First-principles data

We ran derived from the RPA on the volume (on r2SCAN's orbitals) on the strontium magnesium oxide SrMg$_{2}$O$_{3}$ (Immm) and found that its mass density ρ within the random phase approximation (RPA) is 4.19 g/cm^3.